Simulation summary

non-crystalline In-Ga oxide of metal composition In:Ga = 1:5, O atom (bonded to 1 In and 2 Ga; 3.85 Å from the defect) at an O vacancy holding one H (charge -1; as H on metal; the missing O was bonded to 4 Ga; nearest metals Ga at 1.4 Å, Ga at 1.8 Å, Ga at 2.3 Å, Ga at 2.5 Å and Ga at 3.3 Å) by LAK on r2SCAN geometries (remark: such values missed their lab check; a learned potential made the glass; it may ionize in a larger cell; metals trap two of the electrons, and in HSE06 such forms are almost never as stable as charge +1) => ¹⁷O C_Q 4.43 MHz
low-density amorphous InGaZnO₄ (5.53 g/cm³), O atom (bonded to 2 In and 1 Zn; 2.96 Å from the defect) at an O vacancy with one H 2.5 Å away (charge -1; as H on metal; the missing O was bonded to 4 In; the metals nearest to the vacant site are In at 1.9 Å, In at 2.0 Å, In at 2.5 Å, In at 2.7 Å and Ga at 3.6 Å) by r²SCAN (remark: such values missed their lab check; a learned potential made the glass; metals trap two of the electrons, and in HSE06 such forms are almost never as stable as charge +1; includes a lasting rearrangement of the glass) => ¹⁷O C_Q 5.08 MHz, electric field gradient asymmetry parameter 0.48
amorphous In-Ga-Zn-O (In:Ga:Zn = 2:1:2), O atom (bonded to 2 In and 1 Ga; 3.26 Å from the defect) at interstitial H (charge -1; as a hydroxyl; nearest metals In at 2.6 Å, In at 2.7 Å, Ga at 2.7 Å, In at 2.8 Å and In at 3.0 Å) by r²SCAN (remark: such values missed their lab check; a learned potential made the glass; it may ionize in a larger cell; metals trap two of the electrons, and in HSE06 such forms are almost never as stable as charge +1; includes a lasting rearrangement of the glass) => ¹⁷O C_Q 4.53 MHz, electric field gradient asymmetry parameter 0.17
non-crystalline In-Zn oxide of metal composition In:Zn = 1:2, O atom (bonded to 1 In and 3 Zn; 2.77 Å from the defect) at an O vacancy holding two H (charge 0; as two H on metals; the missing O was bonded to 2 In and 2 Zn; nearest metals In at 2.1 Å, Zn at 2.2 Å, Zn at 2.4 Å, In at 2.8 Å and Zn at 3.0 Å) by HSE06 on r2SCAN geometries (remark: such values missed their lab check; a learned potential made the glass; includes a lasting rearrangement of the glass) => ¹⁷O C_Q -1.12 MHz
amorphous In-Ga-Zn-O (In:Ga:Zn = 3:2:1), O atom (bonded to 2 In and 1 Ga at 1.91 to 2.11 Å), defect-free, quenched sample 3 by HSE06 on r2SCAN geometries (remark: such values missed their lab check; a learned potential made the glass) => ¹⁷O C_Q 3.68 MHz
non-crystalline Ga-Zn oxide of metal composition Ga:Zn = 2:1, O atom (bonded to 2 Ga and 1 Zn; 2.82 Å from the defect) at interstitial H (charge -1; as H on metal; nearest metals Ga at 1.6 Å, Zn at 1.8 Å, Ga at 2.9 Å, Ga at 3.2 Å and Zn at 3.2 Å) by r²SCAN (remark: such values missed their lab check; a learned potential made the glass; usually not the lowest form at this charge) => ¹⁷O C_Q 5.09 MHz, electric field gradient asymmetry parameter 0.31
non-crystalline In-Ga oxide of metal composition In:Ga = 1:1, O atom (bonded to 1 In and 2 Ga; 2.47 Å from the defect) at interstitial H (charge -1; as a hydroxyl; nearest metals Ga at 2.4 Å, In at 2.5 Å, In at 2.6 Å, Ga at 3.1 Å and In at 3.2 Å) by LAK on r2SCAN geometries (remark: such values missed their lab check; a learned potential made the glass; metals trap two of the electrons, and in HSE06 such forms are almost never as stable as charge +1; includes a lasting rearrangement of the glass) => ¹⁷O C_Q 4.28 MHz
amorphous Ga-Zn oxide (Ga:Zn = 1:2), O atom (bonded to 4 Zn; 3.56 Å from the defect) at interstitial H (charge -1; as a hydroxyl; nearest metals Zn at 2.4 Å, Zn at 2.5 Å, Ga at 2.6 Å, Zn at 2.7 Å and Ga at 3.2 Å) by r²SCAN (remark: such values missed their lab check; a learned potential made the glass; the structure isn't a minimum in HSE06; metals trap two of the electrons, and in HSE06 such forms are almost never as stable as charge +1; includes a lasting rearrangement of the glass) => ¹⁷O C_Q -1.78 MHz, electric field gradient asymmetry parameter 0.82
amorphous In-Ga-Zn-O (In:Ga:Zn = 5:1:3), O atom (bonded to 2 In and 1 Zn; 2.90 Å from the defect) at an O vacancy with one H 2.5 Å away (charge -1; as H on metal; the missing O was bonded to 2 In, 1 Ga and 1 Zn; the metals nearest to the vacant site are In at 1.8 Å, In at 1.9 Å, In at 2.7 Å, In at 3.3 Å and Ga at 3.6 Å) by LAK on r2SCAN geometries (remark: such values missed their lab check; a learned potential made the glass; it may ionize in a larger cell; metals trap two of the electrons, and in HSE06 such forms are almost never as stable as charge +1) => ¹⁷O C_Q 2.97 MHz
amorphous In-Ga-Zn-O (In:Ga:Zn = 4:1:1), O atom (bonded to 4 In at 2.05 to 2.51 Å), defect-free, quenched sample 7 by HSE06 on r2SCAN geometries (remark: such values missed their lab check; a learned potential made the glass) => ¹⁷O C_Q 2.85 MHz
In₂O₃ in the amorphous state, O atom (neighbours In at 2.11 Å (which has 5 O), In at 2.18 Å (5 O), In at 2.27 Å (6 O), In at 2.27 Å (6 O); 2.71 Å from the defect) at an O vacancy (charge 0; the missing O was bonded to 4 In; nearest metals In at 2.0 Å, In at 2.1 Å, In at 2.3 Å, In at 2.8 Å and In at 3.4 Å) by LAK on r2SCAN geometries (remark: such values missed their lab check; a learned potential made the glass; the structure isn't a minimum in HSE06; it may ionize in a larger cell; the sign means little, as η is near 1) => ¹⁷O C_Q -1.58 MHz, electric field gradient asymmetry parameter 0.89
amorphous In-Zn oxide (In:Zn = 1:3), O atom (bonded to 2 In and 2 Zn; 2.91 Å from the defect) at interstitial H (charge -1; as a hydroxyl; nearest metals Zn at 2.5 Å, In at 2.5 Å, Zn at 2.6 Å, In at 2.7 Å and Zn at 2.7 Å) by HSE06 on r2SCAN geometries (remark: such values missed their lab check; a learned potential made the glass; it may ionize in a larger cell; metals trap two of the electrons, and in HSE06 such forms are almost never as stable as charge +1) => ¹⁷O C_Q -2.51 MHz
amorphous In-Ga-Zn-O (In:Ga:Zn = 5:1:6), O atom (bonded to 3 In and 1 Zn at 2.15 to 2.33 Å), defect-free, quenched sample 5 by HSE06 on r2SCAN geometries (remark: such values missed their lab check; a learned potential made the glass) => ¹⁷O C_Q 3.78 MHz
amorphous In-Ga-Zn oxide (In:Ga:Zn = 2:1:3), O atom (bonded to 2 Ga and 1 Zn; to 1 Ga and 2 Zn without the defect; 2.76 Å from the defect) at interstitial H (charge -1; as H on metal; nearest metals Ga at 1.6 Å, Zn at 1.9 Å, Zn at 3.1 Å, In at 3.2 Å and In at 3.3 Å) by HSE06 on r2SCAN geometries (remark: such values missed their lab check; a learned potential made the glass; usually not the lowest form at this charge; includes a lasting rearrangement of the glass) => ¹⁷O C_Q 5.59 MHz
non-crystalline In-Zn oxide of metal composition In:Zn = 2:1, O atom (of a hydroxyl; neighbours In at 2.18 Å (which has 5 O), In at 2.22 Å (4 O), In at 2.59 Å (6 O); H at 0.991 Å; 0.99 Å from the defect) at an O vacancy holding two H (charge +2; as one H on metal and a hydroxyl; the missing O was bonded to 4 In; nearest metals In at 1.9 Å, In at 2.4 Å, In at 2.5 Å, In at 2.9 Å and Zn at 3.5 Å) by r²SCAN (remark: such values missed their lab check; a learned potential made the glass) => ¹⁷O C_Q -4.12 MHz, electric field gradient asymmetry parameter 0.83
non-crystalline In-Ga oxide of metal composition In:Ga = 2:1, O atom (bonded to 1 In and 2 Ga; 2.71 Å from the defect) at an O vacancy holding one H (charge -1; as H on metal; the missing O was bonded to 1 In and 2 Ga; nearest metals Ga at 1.7 Å, Ga at 1.9 Å, In at 1.9 Å, In at 3.2 Å and In at 3.3 Å) by r²SCAN (remark: such values missed their lab check; a learned potential made the glass; it may ionize in a larger cell; metals trap two of the electrons, and in HSE06 such forms are almost never as stable as charge +1) => ¹⁷O C_Q 5.55 MHz, electric field gradient asymmetry parameter 0.58
amorphous In-Ga-Zn-O (In:Ga:Zn = 1:3:2), O atom (bonded to 2 Ga and 1 Zn; 3.62 Å from the defect) at an O vacancy holding one H (charge -1; as H on metal; the missing O was bonded to 2 Ga and 2 Zn; nearest metals Ga at 1.8 Å, Zn at 2.2 Å, Ga at 2.4 Å, Zn at 3.3 Å and Ga at 3.6 Å) by LAK on r2SCAN geometries (remark: such values missed their lab check; a learned potential made the glass; metals trap two of the electrons, and in HSE06 such forms are almost never as stable as charge +1) => ¹⁷O C_Q 4.08 MHz
amorphous In-Ga oxide (In:Ga = 3:1), O atom (bonded to 3 In and 1 Ga; 3.93 Å from the defect) at interstitial H (charge +1; as a hydroxyl; nearest metals Ga at 2.5 Å, In at 2.5 Å, In at 2.6 Å, In at 2.6 Å and In at 3.1 Å) by r²SCAN (remark: such values missed their lab check; a learned potential made the glass) => ¹⁷O C_Q -2.58 MHz, electric field gradient asymmetry parameter 0.61
non-crystalline Ga-Zn oxide of metal composition Ga:Zn = 1:1, O atom (bonded to 1 Ga and 2 Zn; 3.86 Å from the defect) at interstitial H (charge +1; as a hydroxyl; nearest metals Ga at 2.3 Å, Zn at 2.4 Å, Zn at 2.5 Å, Ga at 2.7 Å and Ga at 2.8 Å) by LAK on r2SCAN geometries (remark: such values missed their lab check; a learned potential made the glass) => ¹⁷O C_Q 4.53 MHz
non-crystalline Ga-Zn oxide of metal composition Ga:Zn = 5:1, O atom (bonded to 3 Ga; 2.41 Å from the defect) at interstitial H (charge -1; as H on metal; nearest metals Zn at 1.6 Å, Ga at 1.7 Å, Ga at 3.0 Å, Ga at 3.1 Å and Ga at 3.6 Å) by HSE06 on r2SCAN geometries (remark: such values missed their lab check; a learned potential made the glass; usually not the lowest form at this charge) => ¹⁷O C_Q 5.73 MHz
non-crystalline In-Ga oxide of metal composition In:Ga = 1:2, O atom (bonded to 1 In and 2 Ga; 2.72 Å from the defect) at an O vacancy (charge +2; the missing O was bonded to 3 In and 1 Ga; nearest metals Ga at 2.3 Å, In at 2.3 Å, In at 2.4 Å, In at 2.7 Å and Ga at 2.9 Å) by HSE06 on r2SCAN geometries (remark: such values missed their lab check; a learned potential made the glass) => ¹⁷O C_Q 5.17 MHz
Ga₂O₃ in the amorphous state, O atom (bonded to 3 Ga; 3.86 Å from the defect) at interstitial H (charge -1; as a hydroxyl; nearest metals Ga at 2.4 Å, Ga at 2.5 Å, Ga at 2.8 Å, Ga at 3.0 Å and Ga at 3.0 Å) by LAK on r2SCAN geometries (remark: such values missed their lab check; a learned potential made the glass; metals trap two of the electrons; includes a lasting rearrangement of the glass) => ¹⁷O C_Q 5.69 MHz
amorphous In-Ga-Zn-O (In:Ga:Zn = 2:3:1), O atom (bonded to 1 In, 1 Ga and 1 Zn; 3.05 Å from the defect) at an O vacancy holding one H (charge -1; as H on metal; the missing O was bonded to 1 In, 2 Ga and 1 Zn; nearest metals Ga at 1.6 Å, Ga at 1.8 Å, Zn at 2.5 Å, In at 2.8 Å and Ga at 3.3 Å) by r²SCAN (remark: such values missed their lab check; a learned potential made the glass; metals trap two of the electrons, and in HSE06 such forms are almost never as stable as charge +1) => ¹⁷O C_Q 4.61 MHz, electric field gradient asymmetry parameter 0.51
non-crystalline In-Zn oxide of metal composition In:Zn = 1:5, O atom (bonded to 4 Zn; 3.83 Å from the defect) at interstitial H (charge -1; as a hydroxyl; nearest metals Zn at 2.4 Å, Zn at 2.5 Å, Zn at 2.7 Å, Zn at 2.8 Å and In at 2.8 Å) by LAK on r2SCAN geometries (remark: such values missed their lab check; a learned potential made the glass; it may ionize in a larger cell; metals trap two of the electrons, and in HSE06 such forms are almost never as stable as charge +1; includes a lasting rearrangement of the glass) => ¹⁷O C_Q 3.02 MHz